Relaxed structures from a DFT study of these cases:
- a 2-atom Pd cluster on hydroxylated monoclinic HfO2(-111), with 2.3 terminal OH and 2.3 bridging OH per nm²
- a single Pd adatom on hydroxylated monoclinic HfO2(-111), with 2.3 terminal OH and 2.3 bridging OH per nm²
- a 3-atom Pd cluster on hydroxylated monoclinic HfO2(-111), with 2.3 terminal OH and 2.3 bridging OH per nm²
- a 4-atom Pd cluster on hydroxylated monoclinic HfO2(-111), with 2.3 terminal OH and 2.3 bridging OH per nm²
- a 5-atom Pd cluster on hydroxylated monoclinic HfO2(-111), with 2.3 terminal OH and 2.3 bridging OH per nm²
- a 6-atom Pd cluster on hydroxylated monoclinic HfO2(-111), with 2.3 terminal OH and 2.3 bridging OH per nm²

They can include metastable forms and reference structures, such as a clean host or a free molecule. Learned potentials proposed many of the starting structures, and made any amorphous part.

A slab (H12Hf36O78Pd6, net moment 2 μB), relaxed in r2SCAN+rVV10 with the first 45 atoms held:
132
Lattice="11.8704 0 0 -4.9449 11.0328 0 0 0 29.8" pbc="T T F"
H 5.752 0.768 2.002
H 0.146 4.445 2.002
H 6.412 8.123 2.002
O 6.536 0.736 2.554
O 0.931 4.414 2.554
O 7.197 8.091 2.554
H 7.313 2.318 2.788
H 1.708 5.995 2.788
H -3.897 9.673 2.788
O 7.826 3.063 3.194
O 2.221 6.74 3.194
O -3.384 10.418 3.194
O 10.59 0.437 3.717
O 4.985 4.115 3.717
O -0.62 7.792 3.717
O 4.18 0.523 3.891
O -1.425 4.201 3.891
O 4.84 7.878 3.891
O 1.743 1.993 4.308
Hf 9.5 2.306 4.263
O 8.008 5.67 4.308
Hf 3.895 5.984 4.263
O 2.403 9.348 4.308
Hf -1.71 9.662 4.263
Hf 6.26 0.164 4.484
O 8.253 0.694 4.527
Hf 3.756 2.563 4.467
Hf 0.655 3.842 4.484
O 2.648 4.372 4.527
Hf -1.849 6.241 4.467
Hf 6.92 7.519 4.484
O -2.957 8.05 4.527
Hf 4.416 9.918 4.467
Hf 0.508 0.409 4.787
Hf 6.773 4.087 4.787
Hf 1.168 7.764 4.787
O 5.818 2.115 5.187
O 0.212 5.793 5.187
O 6.478 9.47 5.187
O -0.556 2.245 5.378
O 5.71 5.923 5.378
O 0.105 9.6 5.378
O 8.502 3.201 5.728
O 2.897 6.879 5.728
O -2.708 10.556 5.728
O 3.698 2.776 6.433
O -1.907 6.453 6.436
O 4.376 10.126 6.433
O 6.612 0.162 6.788
O 1.004 3.839 6.792
O 7.286 7.513 6.806
O 0.212 0.293 6.945
O 6.463 3.972 6.936
O 0.856 7.65 6.955
Hf 5.484 1.985 7.292
Hf -0.122 5.663 7.315
Hf 6.158 9.326 7.293
Hf -0.269 2.281 7.543
O 4.213 0.419 7.591
O -1.385 4.077 7.599
Hf 5.989 5.958 7.553
O 4.891 7.767 7.595
Hf 0.39 9.639 7.572
O 9.625 1.676 7.679
Hf 8.514 3.494 7.744
O 4.019 5.358 7.666
Hf 2.906 7.171 7.747
O -1.585 9.036 7.718
Hf -2.691 10.867 7.746
Hf 8.362 0.115 7.971
Hf 2.747 3.806 7.991
Hf -2.83 7.446 8.017
O 1.76 1.819 8.337
O 8.007 5.462 8.344
O 2.461 9.156 8.309
O 7.231 1.957 8.517
O 1.638 5.632 8.526
O -3.966 9.307 8.555
O 5.23 10.349 8.85
O 4.533 3 8.85
O -1.133 6.574 8.871
O -0.295 2.513 9.589
O 5.949 6.183 9.601
O 0.462 10 9.565
O 8.809 3.53 9.909
O 3.267 7.232 9.884
O -2.431 10.978 9.914
O 2.403 3.683 10.094
O -3.235 7.274 10.137
O 3.114 11.022 10.064
Hf 2.138 9.048 10.446
Hf 1.464 1.716 10.505
Hf 7.686 5.344 10.48
O 0.843 7.482 10.611
Hf -3.613 9.3 10.717
O 5.585 1.42 10.768
Hf 7.582 1.934 10.76
Hf 4.478 3.231 10.812
O -0.002 5.045 10.802
Hf 1.975 5.669 10.815
O 6.259 8.745 10.82
Hf 5.176 10.586 10.805
Hf -1.112 6.901 10.887
O 0.254 0.083 11.044
O 6.5 3.758 11.016
O -1.543 8.935 11.025
Hf -1.26 3.444 11.071
Hf 4.973 7.137 11.105
Hf -0.645 10.886 11.067
O 9.644 1.567 11.429
O 4.042 5.217 11.406
O 3.235 1.73 11.62
O 9.454 5.225 11.642
O 3.949 9.086 11.628
O 0.393 2.65 12.13
O 6.681 6.339 12.122
O 1.185 10.143 12.064
H 1.702 10.985 12.408
H 7.253 7.044 12.496
H 0.911 3.376 12.559
O 7.304 1.245 12.701
O 1.72 4.864 12.799
O -3.682 8.618 12.756
Pd 2.8 7.782 12.912
H 8.124 1.152 13.195
H 2.56 4.861 13.273
Pd 0.556 6.557 13.398
H 7.591 9.007 13.401
Pd -1.681 8.133 13.492
Pd -1.872 5.545 13.606
Pd -1.405 10.695 13.577
Pd 0.67 9.151 13.866

A slab (H12Hf36O78Pd6, net moment 2 μB), relaxed in r2SCAN+rVV10 with the first 45 atoms held:
132
Lattice="11.8704 0 0 -4.9449 11.0328 0 0 0 29.8" pbc="T T F"
H 5.752 0.768 2.002
H 0.146 4.445 2.002
H 6.412 8.123 2.002
O 6.536 0.736 2.554
O 0.931 4.414 2.554
O 7.197 8.091 2.554
H 7.313 2.318 2.788
H 1.708 5.995 2.788
H -3.897 9.673 2.788
O 7.826 3.063 3.194
O 2.221 6.74 3.194
O -3.384 10.418 3.194
O 10.59 0.437 3.717
O 4.985 4.115 3.717
O -0.62 7.792 3.717
O 4.18 0.523 3.891
O -1.425 4.201 3.891
O 4.84 7.878 3.891
O 1.743 1.993 4.308
Hf 9.5 2.306 4.263
O 8.008 5.67 4.308
Hf 3.895 5.984 4.263
O 2.403 9.348 4.308
Hf -1.71 9.662 4.263
Hf 6.26 0.164 4.484
O 8.253 0.694 4.527
Hf 3.756 2.563 4.467
Hf 0.655 3.842 4.484
O 2.648 4.372 4.527
Hf -1.849 6.241 4.467
Hf 6.92 7.519 4.484
O -2.957 8.05 4.527
Hf 4.416 9.918 4.467
Hf 0.508 0.409 4.787
Hf 6.773 4.087 4.787
Hf 1.168 7.764 4.787
O 5.818 2.115 5.187
O 0.212 5.793 5.187
O 6.478 9.47 5.187
O -0.556 2.245 5.378
O 5.71 5.923 5.378
O 0.105 9.6 5.378
O 8.502 3.201 5.728
O 2.897 6.879 5.728
O -2.708 10.556 5.728
O 3.715 2.784 6.431
O -1.899 6.468 6.428
O 4.367 10.158 6.438
O 6.633 0.156 6.808
O 1.014 3.833 6.783
O 7.277 7.529 6.787
O 6.469 3.972 6.948
O 0.867 7.66 6.942
O 0.194 0.299 6.952
Hf 5.5 1.969 7.291
Hf -0.113 5.662 7.285
Hf 6.145 9.344 7.314
Hf 6 5.971 7.533
O 4.871 7.759 7.533
O 4.226 0.41 7.558
Hf -0.269 2.286 7.554
O -1.393 4.096 7.558
Hf 0.391 9.647 7.568
O 9.63 1.678 7.738
Hf 8.513 3.509 7.738
O 4.038 5.346 7.724
Hf 2.913 7.175 7.749
O -1.575 9.047 7.698
Hf -2.698 10.857 7.756
Hf 8.376 0.096 8.027
Hf 2.756 3.788 7.976
Hf -2.854 7.5 7.983
O 1.774 1.805 8.327
O 8.034 5.499 8.314
O 2.418 9.149 8.358
O 1.634 5.632 8.508
O -3.969 9.322 8.536
O 7.234 1.955 8.552
O -1.064 6.67 8.829
O 4.52 2.898 8.868
O 5.122 10.213 8.89
O -0.219 2.681 9.557
O 6.025 6.351 9.551
O 0.408 9.976 9.615
O 8.821 3.609 9.879
O 3.241 7.217 9.905
O -2.312 10.938 9.888
O 2.447 3.673 10.075
O -3.172 7.38 10.075
O 3.063 11.014 10.172
Hf 1.481 1.703 10.471
Hf 7.757 5.42 10.458
Hf 2.127 9.035 10.492
O 0.194 0.141 10.622
Hf 7.626 2.012 10.741
Hf 4.508 3.247 10.808
O 6.468 3.845 10.753
O 0.01 5.095 10.762
Hf 2.002 5.618 10.774
Hf -1.1 6.907 10.781
O 6.31 8.767 10.95
Hf -3.585 9.357 10.852
Hf 5.171 10.619 10.893
Hf -1.284 3.539 11.019
O 0.922 7.444 10.956
O 5.661 1.449 11.071
Hf 5.034 7.15 11.065
Hf -0.613 10.841 11.142
O 9.695 1.608 11.178
O -1.479 8.9 11.344
O 4.073 5.257 11.412
O 3.252 1.739 11.645
O -2.337 5.387 11.554
O 3.858 8.916 11.658
O 0.403 2.776 12.109
O 6.671 6.275 12.11
O 1.078 9.956 12.151
H 0.942 3.55 12.494
H 7.259 6.943 12.545
O 7.858 2.61 12.739
O 1.708 4.942 12.698
O -3.602 8.281 12.748
H 1.626 10.426 12.792
Pd 2.164 0.341 12.901
H 7.2 3.186 13.141
H -2.698 8.251 13.081
H 2.495 4.877 13.245
Pd 4.566 9.928 13.425
Pd -0.315 1.306 13.543
Pd 7.284 9.789 13.746
Pd 9.024 1.365 14.034
Pd 5.65 10.963 15.455

A slab (H12Hf36O78Pd6, net moment 2 μB), relaxed in r2SCAN+rVV10 with the first 45 atoms held:
132
Lattice="11.8704 0 0 -4.9449 11.0328 0 0 0 29.8" pbc="T T F"
H 5.752 0.768 2.002
H 0.146 4.445 2.002
H 6.412 8.123 2.002
O 6.536 0.736 2.554
O 0.931 4.414 2.554
O 7.197 8.091 2.554
H 7.313 2.318 2.788
H 1.708 5.995 2.788
H -3.897 9.673 2.788
O 7.826 3.063 3.194
O 2.221 6.74 3.194
O -3.384 10.418 3.194
O 10.59 0.437 3.717
O 4.985 4.115 3.717
O -0.62 7.792 3.717
O 4.18 0.523 3.891
O -1.425 4.201 3.891
O 4.84 7.878 3.891
O 1.743 1.993 4.308
Hf 9.5 2.306 4.263
O 8.008 5.67 4.308
Hf 3.895 5.984 4.263
O 2.403 9.348 4.308
Hf -1.71 9.662 4.263
Hf 6.26 0.164 4.484
O 8.253 0.694 4.527
Hf 3.756 2.563 4.467
Hf 0.655 3.842 4.484
O 2.648 4.372 4.527
Hf -1.849 6.241 4.467
Hf 6.92 7.519 4.484
O -2.957 8.05 4.527
Hf 4.416 9.918 4.467
Hf 0.508 0.409 4.787
Hf 6.773 4.087 4.787
Hf 1.168 7.764 4.787
O 5.818 2.115 5.187
O 0.212 5.793 5.187
O 6.478 9.47 5.187
O -0.556 2.245 5.378
O 5.71 5.923 5.378
O 0.105 9.6 5.378
O 8.502 3.201 5.728
O 2.897 6.879 5.728
O -2.708 10.556 5.728
O 3.716 2.786 6.431
O -1.899 6.469 6.428
O 4.367 10.159 6.438
O 6.633 0.157 6.807
O 1.013 3.834 6.784
O 7.277 7.527 6.787
O 6.47 3.972 6.949
O 0.869 7.661 6.941
O 0.195 0.3 6.952
Hf 5.501 1.969 7.291
Hf -0.113 5.662 7.284
Hf 6.144 9.344 7.315
Hf 6 5.97 7.533
O 4.872 7.76 7.539
O 4.225 0.412 7.557
Hf -0.27 2.286 7.556
O -1.392 4.098 7.563
Hf 0.39 9.648 7.563
O 9.63 1.677 7.737
Hf 8.514 3.508 7.74
O 4.036 5.346 7.724
Hf 2.912 7.176 7.747
O -1.576 9.047 7.696
Hf -2.699 10.857 7.755
Hf 8.377 0.096 8.028
Hf 2.755 3.788 7.976
Hf -2.854 7.501 7.983
O 1.773 1.804 8.332
O 8.034 5.499 8.316
O 2.418 9.148 8.357
O 1.633 5.634 8.509
O -3.969 9.321 8.533
O 7.237 1.952 8.553
O -1.057 6.676 8.83
O 4.519 2.9 8.865
O 5.121 10.213 8.892
O -0.221 2.682 9.56
O 6.024 6.348 9.55
O 0.416 9.985 9.604
O 8.821 3.608 9.88
O 3.228 7.22 9.906
O -2.316 10.93 9.888
O 2.447 3.675 10.074
O -3.168 7.381 10.075
O 3.061 11.005 10.175
Hf 1.478 1.704 10.474
Hf 7.756 5.417 10.458
Hf 2.133 9.044 10.49
O 0.196 0.139 10.625
Hf 7.624 2.006 10.748
Hf 4.509 3.247 10.805
O 6.467 3.842 10.754
O 0.008 5.097 10.759
Hf 2.001 5.618 10.776
Hf -1.099 6.905 10.781
O 6.311 8.761 10.941
Hf -3.588 9.354 10.859
Hf 5.173 10.614 10.898
O 5.661 1.439 11.044
Hf -1.289 3.535 11.026
O 0.929 7.45 11.011
Hf 5.033 7.148 11.064
Hf -0.618 10.845 11.126
O 9.698 1.599 11.167
O 4.069 5.257 11.41
O -1.477 8.896 11.363
O 3.255 1.744 11.639
O -2.336 5.39 11.554
O 3.862 8.905 11.661
O 0.41 2.785 12.108
O 6.667 6.272 12.109
O 1.068 9.978 12.154
H 0.948 3.561 12.491
H 7.255 6.942 12.543
O 7.913 2.657 12.721
O 1.711 4.947 12.705
O -3.614 8.271 12.748
H 0.898 9.326 12.842
Pd 2.179 0.339 12.899
H 7.267 3.245 13.124
H -2.712 8.235 13.086
H 2.506 4.867 13.239
Pd 4.564 9.933 13.429
Pd -0.284 1.327 13.557
Pd 7.282 9.802 13.723
Pd 9.057 1.379 14.02
Pd 5.662 10.973 15.453

A slab (H12Hf36O78Pd6), relaxed in PBEsol with the first 45 atoms held:
132
Lattice="11.8704 0 0 -4.9449 11.0328 0 0 0 29.8" pbc="T T F"
H 5.752 0.768 2.002
H 0.146 4.445 2.002
H 6.412 8.123 2.002
O 6.536 0.736 2.554
O 0.931 4.414 2.554
O 7.197 8.091 2.554
H 7.313 2.318 2.788
H 1.708 5.995 2.788
H -3.897 9.673 2.788
O 7.826 3.063 3.194
O 2.221 6.74 3.194
O -3.384 10.418 3.194
O 10.59 0.437 3.717
O 4.985 4.115 3.717
O -0.62 7.792 3.717
O 4.18 0.523 3.891
O -1.425 4.201 3.891
O 4.84 7.878 3.891
O 1.743 1.993 4.308
Hf 9.5 2.306 4.263
O 8.008 5.67 4.308
Hf 3.895 5.984 4.263
O 2.403 9.348 4.308
Hf -1.71 9.662 4.263
Hf 6.26 0.164 4.484
O 8.253 0.694 4.527
Hf 3.756 2.563 4.467
Hf 0.655 3.842 4.484
O 2.648 4.372 4.527
Hf -1.849 6.241 4.467
Hf 6.92 7.519 4.484
O -2.957 8.05 4.527
Hf 4.416 9.918 4.467
Hf 0.508 0.409 4.787
Hf 6.773 4.087 4.787
Hf 1.168 7.764 4.787
O 5.818 2.115 5.187
O 0.212 5.793 5.187
O 6.478 9.47 5.187
O -0.556 2.245 5.378
O 5.71 5.923 5.378
O 0.105 9.6 5.378
O 8.502 3.201 5.728
O 2.897 6.879 5.728
O -2.708 10.556 5.728
O 3.709 2.791 6.429
O -1.908 6.458 6.441
O 4.365 10.125 6.429
O 6.613 0.154 6.775
O 1.001 3.834 6.807
O 7.293 7.514 6.806
O 0.212 0.3 6.946
O 6.475 3.978 6.946
O 0.867 7.661 6.934
Hf 5.495 1.974 7.283
Hf -0.139 5.666 7.32
Hf 6.163 9.326 7.278
Hf 6.011 5.968 7.542
Hf 0.387 9.643 7.539
O 4.211 0.419 7.561
Hf -0.273 2.294 7.588
O -1.393 4.084 7.613
O 4.883 7.769 7.574
O 9.621 1.676 7.678
O 4.038 5.358 7.707
Hf 2.906 7.176 7.729
O -1.584 9.053 7.711
Hf -2.705 10.866 7.742
Hf 8.507 3.481 7.768
Hf 8.357 0.127 7.974
Hf 2.755 3.796 7.977
Hf -2.811 7.467 8.037
O 1.771 1.811 8.344
O 2.421 9.156 8.328
O 8.03 5.468 8.373
O 7.215 1.932 8.52
O 1.647 5.64 8.498
O -3.975 9.319 8.546
O 5.209 10.336 8.823
O 4.526 2.933 8.857
O -1.06 6.668 8.87
O -0.283 2.522 9.622
O 6.003 6.299 9.573
O 0.418 10.035 9.56
O 8.794 3.455 9.91
O 3.227 7.231 9.88
O -2.404 10.915 9.903
O 2.432 3.68 10.078
O -3.177 7.38 10.138
O 3.087 11.017 10.064
Hf 2.145 9.067 10.447
Hf 1.443 1.7 10.492
Hf 7.714 5.342 10.484
Hf 1.983 5.632 10.729
Hf 7.646 1.935 10.823
Hf 4.478 3.24 10.802
O 0.049 5.031 10.771
O 0.932 7.48 10.829
O 6.273 8.751 10.805
Hf -3.612 9.319 10.752
Hf 5.162 10.557 10.771
O 6.454 3.816 10.875
O 0.265 0.076 11.044
O 5.649 1.462 10.969
Hf -1.084 6.864 10.951
Hf 4.961 7.172 11.011
Hf -0.595 10.922 11.032
Hf -1.305 3.474 11.197
O 9.718 1.473 11.343
O -2.317 5.292 11.267
O 4.032 5.277 11.403
O -1.539 9.063 11.383
O 3.257 1.693 11.549
O 3.912 9.034 11.557
O 0.492 2.684 12.128
O 1.084 10.026 12.097
O 6.582 6.471 12.217
H 7.089 7.331 12.447
H 1.643 10.761 12.547
H 0.987 3.417 12.567
O 7.53 0.919 12.8
O 1.751 5.273 12.802
O -3.819 8.61 12.79
H 8.391 0.537 13.055
Pd -0.422 8.665 13.143
H 2.56 5.31 13.339
Pd 7.973 2.89 13.355
Pd 7.88 5.333 13.505
Pd -0.099 6.035 13.509
Pd -2.353 7.17 13.529
H 7.651 9.146 13.494
Pd -1.765 4.171 13.91

A slab (H12Hf36O78Pd6), relaxed in rev-vdW-DF2 with the first 45 atoms held:
132
Lattice="11.8704 0 0 -4.9449 11.0328 0 0 0 29.8" pbc="T T F"
H 5.752 0.768 2.002
H 0.146 4.445 2.002
H 6.412 8.123 2.002
O 6.536 0.736 2.554
O 0.931 4.414 2.554
O 7.197 8.091 2.554
H 7.313 2.318 2.788
H 1.708 5.995 2.788
H -3.897 9.673 2.788
O 7.826 3.063 3.194
O 2.221 6.74 3.194
O -3.384 10.418 3.194
O 10.59 0.437 3.717
O 4.985 4.115 3.717
O -0.62 7.792 3.717
O 4.18 0.523 3.891
O -1.425 4.201 3.891
O 4.84 7.878 3.891
O 1.743 1.993 4.308
Hf 9.5 2.306 4.263
O 8.008 5.67 4.308
Hf 3.895 5.984 4.263
O 2.403 9.348 4.308
Hf -1.71 9.662 4.263
Hf 6.26 0.164 4.484
O 8.253 0.694 4.527
Hf 3.756 2.563 4.467
Hf 0.655 3.842 4.484
O 2.648 4.372 4.527
Hf -1.849 6.241 4.467
Hf 6.92 7.519 4.484
O -2.957 8.05 4.527
Hf 4.416 9.918 4.467
Hf 0.508 0.409 4.787
Hf 6.773 4.087 4.787
Hf 1.168 7.764 4.787
O 5.818 2.115 5.187
O 0.212 5.793 5.187
O 6.478 9.47 5.187
O -0.556 2.245 5.378
O 5.71 5.923 5.378
O 0.105 9.6 5.378
O 8.502 3.201 5.728
O 2.897 6.879 5.728
O -2.708 10.556 5.728
O 3.704 2.787 6.445
O 4.36 10.121 6.443
O -1.911 6.457 6.458
O 6.618 0.152 6.791
O 1.004 3.831 6.823
O 7.297 7.51 6.821
O 0.208 0.298 6.964
O 6.472 3.973 6.965
O 0.861 7.653 6.955
Hf 5.495 1.977 7.306
Hf -0.138 5.668 7.345
Hf 6.164 9.328 7.3
O 4.211 0.417 7.588
Hf -0.273 2.289 7.618
O -1.395 4.082 7.639
Hf 6.008 5.964 7.565
O 4.881 7.767 7.603
Hf 0.389 9.639 7.562
O 9.619 1.667 7.693
O 4.033 5.348 7.716
Hf 2.904 7.166 7.749
O -1.584 9.042 7.723
Hf 8.507 3.472 7.785
Hf -2.707 10.858 7.76
Hf 8.355 0.114 8.006
Hf 2.752 3.785 8.011
Hf -2.814 7.459 8.068
O 1.773 1.804 8.378
O 8.032 5.463 8.4
O 2.425 9.146 8.359
O 1.638 5.631 8.542
O 7.212 1.927 8.56
O -3.978 9.312 8.579
O 4.533 2.932 8.903
O -1.063 6.653 8.925
O 5.214 10.332 8.864
O 5.985 6.268 9.611
O 0.411 10.013 9.596
O -0.285 2.521 9.667
O 8.805 3.456 9.95
O 3.229 7.213 9.921
O -2.398 10.905 9.941
O 2.428 3.671 10.133
O 3.085 11.003 10.114
O -3.184 7.367 10.188
Hf 1.446 1.692 10.543
Hf 7.72 5.33 10.513
Hf 2.142 9.049 10.498
O 0.032 5.023 10.841
Hf 1.975 5.621 10.801
O 6.271 8.729 10.841
Hf -3.612 9.31 10.819
Hf 5.159 10.543 10.826
Hf 7.65 1.924 10.888
Hf 4.482 3.228 10.864
O 0.92 7.47 10.897
O 5.651 1.441 11.014
O 6.464 3.807 10.951
Hf -1.102 6.859 11.023
O 0.261 0.069 11.093
Hf 4.963 7.15 11.075
Hf -0.598 10.902 11.084
Hf -1.311 3.465 11.267
O 9.723 1.465 11.399
O -2.354 5.289 11.407
O -1.529 9.031 11.444
O 4.035 5.26 11.48
O 3.253 1.679 11.624
O 3.908 9.011 11.634
O 0.489 2.653 12.204
O 1.085 10.003 12.151
O 6.624 6.434 12.26
H 7.116 7.281 12.494
H 1.641 10.728 12.607
H 0.994 3.347 12.68
O 7.536 0.889 12.869
O 1.752 5.307 12.887
O -3.823 8.71 12.874
H 8.378 0.5 13.168
Pd -0.418 8.697 13.297
Pd 7.953 2.877 13.437
H 2.557 5.343 13.43
H 7.546 9.219 13.533
Pd -0.13 6.037 13.642
Pd -2.38 7.216 13.678
Pd 7.883 5.327 13.755
Pd -1.718 4.074 14.017

A slab (H12Hf36O78Pd6), relaxed in PBEsol with the first 45 atoms held:
132
Lattice="11.8704 0 0 -4.9449 11.0328 0 0 0 29.8" pbc="T T F"
H 5.752 0.768 2.002
H 0.146 4.445 2.002
H 6.412 8.123 2.002
O 6.536 0.736 2.554
O 0.931 4.414 2.554
O 7.197 8.091 2.554
H 7.313 2.318 2.788
H 1.708 5.995 2.788
H -3.897 9.673 2.788
O 7.826 3.063 3.194
O 2.221 6.74 3.194
O -3.384 10.418 3.194
O 10.59 0.437 3.717
O 4.985 4.115 3.717
O -0.62 7.792 3.717
O 4.18 0.523 3.891
O -1.425 4.201 3.891
O 4.84 7.878 3.891
O 1.743 1.993 4.308
Hf 9.5 2.306 4.263
O 8.008 5.67 4.308
Hf 3.895 5.984 4.263
O 2.403 9.348 4.308
Hf -1.71 9.662 4.263
Hf 6.26 0.164 4.484
O 8.253 0.694 4.527
Hf 3.756 2.563 4.467
Hf 0.655 3.842 4.484
O 2.648 4.372 4.527
Hf -1.849 6.241 4.467
Hf 6.92 7.519 4.484
O -2.957 8.05 4.527
Hf 4.416 9.918 4.467
Hf 0.508 0.409 4.787
Hf 6.773 4.087 4.787
Hf 1.168 7.764 4.787
O 5.818 2.115 5.187
O 0.212 5.793 5.187
O 6.478 9.47 5.187
O -0.556 2.245 5.378
O 5.71 5.923 5.378
O 0.105 9.6 5.378
O 8.502 3.201 5.728
O 2.897 6.879 5.728
O -2.708 10.556 5.728
O 3.72 2.781 6.438
O -1.892 6.479 6.426
O 4.362 10.156 6.434
O 6.633 0.168 6.816
O 1.021 3.845 6.794
O 7.271 7.532 6.784
O 6.47 3.968 6.95
O 0.869 7.653 6.939
O 0.197 0.304 6.953
Hf 5.503 1.966 7.288
Hf -0.119 5.659 7.277
Hf 6.143 9.343 7.303
O -1.398 4.1 7.518
Hf 5.997 5.971 7.534
O 4.866 7.753 7.527
O 4.223 0.413 7.554
Hf -0.272 2.298 7.58
Hf 0.391 9.651 7.558
O 9.627 1.683 7.736
Hf 8.519 3.519 7.736
O 4.026 5.338 7.724
Hf 2.914 7.174 7.742
O -1.571 9.053 7.705
Hf -2.708 10.869 7.766
Hf 8.386 0.096 8.034
Hf 2.757 3.768 7.988
Hf -2.852 7.509 7.976
O 1.758 1.814 8.346
O 8.024 5.519 8.297
O 2.402 9.14 8.351
O 1.627 5.626 8.54
O -3.968 9.323 8.52
O 7.243 1.96 8.577
O -1.064 6.657 8.832
O 4.534 2.881 8.885
O 5.103 10.19 8.87
O -0.237 2.74 9.57
O 5.997 6.312 9.557
O 0.397 9.983 9.608
O 8.834 3.651 9.845
O 3.237 7.207 9.892
O -2.315 10.93 9.893
O 2.46 3.673 10.087
O -3.164 7.398 10.062
O 3.038 10.985 10.163
Hf 7.761 5.428 10.436
Hf 1.421 1.732 10.518
Hf 2.13 9.034 10.483
O 0.182 0.122 10.56
Hf 7.662 2.029 10.699
Hf 1.991 5.631 10.693
Hf 4.523 3.234 10.825
O 6.484 3.844 10.797
Hf -1.108 6.916 10.784
Hf -3.603 9.372 10.815
O 0.002 5.117 10.853
O 6.298 8.737 10.882
Hf 5.163 10.591 10.882
O 9.707 1.56 10.99
O 0.921 7.443 10.959
Hf -1.321 3.52 11.128
Hf 5.034 7.138 11.089
Hf -0.603 10.842 11.126
O 5.711 1.462 11.152
O -1.506 8.928 11.411
O 4.018 5.249 11.454
O 3.272 1.72 11.644
O -2.348 5.434 11.557
O 3.839 8.863 11.663
O 0.407 2.789 12.072
O 6.687 6.281 12.101
O 1.067 9.936 12.141
O 8.428 2.987 12.516
H 7.273 6.996 12.515
H 1.168 3.943 12.602
O 1.717 4.838 12.741
O -3.695 8.316 12.725
H 1.649 10.442 12.742
Pd 2.138 0.333 12.907
H 7.933 3.716 12.935
H 2.578 4.626 13.144
H -2.776 8.317 13.057
Pd 4.49 9.949 13.349
Pd -0.203 1.429 13.456
Pd 7.153 9.853 13.604
Pd 9.178 1.548 13.854
Pd 10.601 0.086 15.296

A slab (H12Hf36O78Pd6), relaxed in rev-vdW-DF2 with the first 45 atoms held:
132
Lattice="11.8704 0 0 -4.9449 11.0328 0 0 0 29.8" pbc="T T F"
H 5.752 0.768 2.002
H 0.146 4.445 2.002
H 6.412 8.123 2.002
O 6.536 0.736 2.554
O 0.931 4.414 2.554
O 7.197 8.091 2.554
H 7.313 2.318 2.788
H 1.708 5.995 2.788
H -3.897 9.673 2.788
O 7.826 3.063 3.194
O 2.221 6.74 3.194
O -3.384 10.418 3.194
O 10.59 0.437 3.717
O 4.985 4.115 3.717
O -0.62 7.792 3.717
O 4.18 0.523 3.891
O -1.425 4.201 3.891
O 4.84 7.878 3.891
O 1.743 1.993 4.308
Hf 9.5 2.306 4.263
O 8.008 5.67 4.308
Hf 3.895 5.984 4.263
O 2.403 9.348 4.308
Hf -1.71 9.662 4.263
Hf 6.26 0.164 4.484
O 8.253 0.694 4.527
Hf 3.756 2.563 4.467
Hf 0.655 3.842 4.484
O 2.648 4.372 4.527
Hf -1.849 6.241 4.467
Hf 6.92 7.519 4.484
O -2.957 8.05 4.527
Hf 4.416 9.918 4.467
Hf 0.508 0.409 4.787
Hf 6.773 4.087 4.787
Hf 1.168 7.764 4.787
O 5.818 2.115 5.187
O 0.212 5.793 5.187
O 6.478 9.47 5.187
O -0.556 2.245 5.378
O 5.71 5.923 5.378
O 0.105 9.6 5.378
O 8.502 3.201 5.728
O 2.897 6.879 5.728
O -2.708 10.556 5.728
O 3.713 2.782 6.448
O -1.901 6.472 6.441
O 4.361 10.158 6.452
O 6.637 0.16 6.827
O 1.019 3.832 6.801
O 7.279 7.53 6.802
O 0.195 0.299 6.969
O 6.469 3.967 6.968
O 0.866 7.655 6.958
Hf 5.5 1.97 7.309
Hf -0.114 5.662 7.301
Hf 6.14 9.345 7.333
O 4.223 0.409 7.581
Hf -0.269 2.288 7.587
O -1.397 4.096 7.572
Hf 6.001 5.971 7.56
O 4.865 7.755 7.555
Hf 0.394 9.646 7.587
O 4.035 5.335 7.74
O -1.575 9.043 7.715
O 9.628 1.674 7.757
Hf 8.51 3.505 7.757
Hf 2.906 7.163 7.768
Hf -2.705 10.851 7.774
Hf 2.755 3.777 8.013
Hf -2.855 7.495 8.013
Hf 8.381 0.087 8.065
O 8.033 5.502 8.342
O 1.771 1.799 8.368
O 2.409 9.139 8.39
O 1.626 5.62 8.547
O 7.233 1.948 8.6
O -3.974 9.32 8.568
O 4.523 2.881 8.914
O -1.062 6.664 8.869
O 5.121 10.202 8.926
O -0.228 2.681 9.606
O 6.012 6.335 9.594
O 0.396 9.972 9.652
O 8.834 3.616 9.906
O 3.238 7.198 9.938
O -2.316 10.928 9.934
O 2.447 3.662 10.128
O -3.17 7.384 10.121
O 3.054 10.992 10.222
Hf 1.476 1.692 10.522
Hf 7.755 5.418 10.498
Hf 2.127 9.019 10.534
O 0.186 0.133 10.684
Hf 7.638 2.01 10.785
O 6.47 3.837 10.798
O 0 5.086 10.818
Hf 1.997 5.609 10.826
Hf -1.106 6.902 10.835
Hf 4.509 3.233 10.869
Hf -3.6 9.356 10.898
O 0.912 7.437 11.012
O 6.302 8.746 10.975
Hf 5.154 10.593 10.961
Hf -1.3 3.527 11.103
Hf 5.027 7.132 11.14
O 5.68 1.442 11.166
O 9.701 1.584 11.192
Hf -0.604 10.831 11.192
O 4.063 5.237 11.488
O -1.502 8.909 11.453
O -2.344 5.392 11.623
O 3.256 1.712 11.709
O 3.84 8.865 11.722
O 0.431 2.791 12.171
O 6.677 6.254 12.174
O 1.074 9.933 12.213
H 0.975 3.596 12.558
H 7.257 6.942 12.619
O 8.018 2.755 12.744
O 1.692 4.934 12.771
O -3.673 8.309 12.821
H 1.64 10.397 12.859
Pd 2.135 0.333 13.021
H 7.438 3.423 13.149
H -2.766 8.283 13.181
H 2.484 4.866 13.329
Pd 4.492 9.939 13.461
Pd -0.259 1.431 13.638
Pd 7.169 9.818 13.796
Pd 9.067 1.501 14.089
Pd 10.576 0.044 15.48
